Simulation summary

- C18H10F3NO6S4 (P-1), P = 1 GPa: rVV10 longest distance from F to its first shell of neighbours 1.368 Å, change in volume -5.654 %
- trirutile-type lithium hexafluorotitanate, +2.4% (100) biaxial strain: DFT (r2SCAN) (remark: doubtful: the cell may not be fully relaxed) longest distance from F to its first shell of neighbours 2.110 Å
- C6H6BFO2 (P21/c), +1% (010) biaxial strain: HSE06+D3 longest distance from F to its first shell of neighbours 1.356 Å, strain normal to the (010) plane -0.327 %
- PtNO2F6 (Cmmm), +0.8% strain applied along the [010] axis: r2SCAN+D3(BJ) longest distance from F to its first shell of neighbours 1.911 Å, mean transverse strain -0.278 %
- CuGeF4 (C2/c), P = 6 GPa: DFT (r2SCAN) longest distance from F to its first shell of neighbours 2.217 Å, change in volume -10.88 %
- PdO2F5 (P1), -1.2% strain applied along the [001] axis: r2SCAN+D3(BJ) longest distance from F to its first shell of neighbours 2.117 Å, mean transverse strain 0.441 %
- C28H12F4N4O2S2 (P-1): HSE06+D3 longest distance from F to its first shell of neighbours 1.329 Å
- CF5NS2 (P-1), P = 4.5 GPa: HSE06+D3 longest distance from F to its first shell of neighbours 1.581 Å, change in volume -20.68 %
- H3GaNF3 (Aem2), +1.5% (010) biaxial strain: DFT (r2SCAN) longest distance from F to its first shell of neighbours 1.979 Å, strain normal to the (010) plane -1.052 %
- zinc gallium fluoride ZnGaF5 (Immm), -3% strain applied along the [100] axis: hybrid DFT (HSE06) longest distance from F to its first shell of neighbours 1.917 Å, mean transverse strain 0.712 %
- silver aluminum fluoride Ag3AlF8 (C222), -1% strain applied along the [100] axis: DFT (r2SCAN) longest distance from F to its first shell of neighbours 2.102 Å, mean transverse strain 0.302 %
- C23H6F10O2S2 (P-1): rVV10 longest distance from F to its first shell of neighbours 1.357 Å
- C2F6Hg2O6S2 (P-1), at 3 GPa: r2SCAN+D3(BJ) longest distance from F to its first shell of neighbours 1.332 Å, change in volume -12.54 %
- IF5 (Cmc21), +2% biaxial strain in the (001) plane: HSE06+D3 longest distance from F to its first shell of neighbours 1.913 Å, strain normal to the (001) plane -1.130 %
- CdF2 (Pnma): hybrid DFT (HSE06) longest distance from F to its first shell of neighbours 2.363 Å
- fluorine (F) (Fmmm), P = 6 GPa: HSE06+D3 longest distance from F to its first shell of neighbours 1.385 Å, change in volume -28.95 %
- Ag2AsOF5 (Imm2), +2% biaxial strain in the (001) plane: hybrid DFT (HSE06) longest distance from F to its first shell of neighbours 1.816 Å, strain normal to the (001) plane -1.728 %
- C4Br2F6Te (C2/c), P = 1.5 GPa: HSE06+D3 longest distance from F to its first shell of neighbours 1.336 Å, change in volume -13.13 %
- potassium beryllium fluoride KBe2F5 (C2), -1% strain applied along the [001] axis: hybrid DFT (HSE06) longest distance from F to its first shell of neighbours 1.574 Å, mean transverse strain 0.126 %
- monoclinic scandium oxyfluoride (P21/c), +2% (001) biaxial strain: DFT (r2SCAN) longest distance from F to its first shell of neighbours 2.270 Å, strain normal to the (001) plane -1.315 %
- XeC2O4F2 (C2/m), P = 1 GPa: rVV10 longest distance from F to its first shell of neighbours 2.056 Å, change in volume -6.695 %
- CCl2F3I (Cmce), -1.2% strain applied along the [001] axis: r2SCAN+D3(BJ) longest distance from F to its first shell of neighbours 1.317 Å, mean transverse strain 0.398 %